Within GGA-PBEsol, NbSi7C8 (P3m1) (+3% biaxial strain in the (0001) plane) (remark: doubtful: the average over energy may be far from the value at the Fermi level itself, and can even change the other way) is found to have a DOS near EF (about ±0.4 eV) of 0.125 states/eV per atom.
CrFe2B3 (Amm2) was studied in WC, where its DOS near EF (about ±0.4 eV) equals 0.636 states/eV per atom, its degree of spin polarisation around EF equals -17.12 % and its largest local spin magnetic moment μ_spin equals 1.726 μB.
Within r²SCAN, Si3CGe2 (Cm, monoclinic) is found to have a DOS near EF (about ±0.4 eV) of 0.113 states/eV per atom.
Ta5NbC6 (Pmmm, orthorhombic) (-3% biaxial strain in the (001) plane) was studied in GGA-PBE, where its DOS near EF (about ±0.4 eV) equals 0.301 states/eV per atom, its energy relative to the unstrained structure equals 46.92 meV/atom and its half-trace of the in-plane stress tensor (compression negative) equals -23.24 GPa.
HfZr2TiSe8 (Pmm2, orthorhombic) was studied in AM05, where its DOS near EF (about ±0.4 eV) equals 0.479 states/eV per atom, its degree of spin polarisation around EF equals 26.94 % and its largest local spin magnetic moment μ_spin equals 0.502 μB.
NbW2MoS8 (P3m1, trigonal) (-1% biaxial strain in the (0001) plane) was studied in PBE+D3(BJ), where its DOS near EF (about ±0.4 eV) equals 0.188 states/eV per atom, its energy relative to the unstrained structure equals 3.368 meV/atom and its half-trace of the in-plane stress tensor (compression negative) equals -2.929 GPa.
ScRh6C2Te2 (Pm, monoclinic) was studied in GGA-PBEsol, where its DOS near EF (about ±0.4 eV) equals 0.599 states/eV per atom.
WMo2N3 (P-3m1, trigonal) (+2% biaxial strain in the (0001) plane) was studied in GGA-PBEsol, where its DOS near EF (about ±0.4 eV) equals 0.460 states/eV per atom, its energy relative to the unstrained structure equals 16.76 meV/atom and its half-trace of the in-plane stress tensor (compression negative) equals 13.32 GPa.
Sn9Si7 (Cmm2) was studied in DFT-LDA, where its DOS near EF (about ±0.4 eV) equals 0.088 states/eV per atom.
Fe3Mn6GeSi2 (P-3m1, trigonal) was studied in LAK, where its DOS near EF (about ±0.4 eV) equals 0.449 states/eV per atom, its degree of spin polarisation around EF equals 11.90 % and its largest local spin magnetic moment μ_spin equals 2.949 μB.
Within r²SCAN, Ru2Si (Pnma) (on the lattice of Ni2Si) is found to have a DOS near EF (about ±0.4 eV) of 0.549 states/eV per atom.
GaB5N5P (P3m1, trigonal) was studied in r²SCAN+D3(BJ), where its DOS near EF (about ±0.4 eV) equals 0.246 states/eV per atom.
TiV4Si3 (I4/mcm, tetragonal) (+1.5% biaxial strain in the (001) plane) was studied in GGA-PBE (remark: doubtful: the average over energy may be far from the value at the Fermi level itself, and can even change the other way), where its DOS near EF (about ±0.4 eV) equals 0.845 states/eV per atom.
Within PBEsol+SOC, Hf4SSe6Te (P3m1, trigonal) is found to have a DOS near EF (about ±0.4 eV) of 0.163 states/eV per atom.
MnCuAlSn (P4mm, tetragonal) (+3.6% biaxial strain in the (001) plane) was studied in r²SCAN, where its DOS near EF (about ±0.4 eV) equals 0.422 states/eV per atom and its largest local spin magnetic moment μ_spin equals 3.150 μB.
Within GGA-PBE, Sn2Si4C5Ge (Pm, monoclinic) (+0.5% uniaxial strain along [100]) is found to have a DOS near EF (about ±0.4 eV) of 0.088 states/eV per atom, an energy relative to the unstrained structure of 0.275 meV/atom and a uniaxial stress (tension positive) of 1.302 GPa.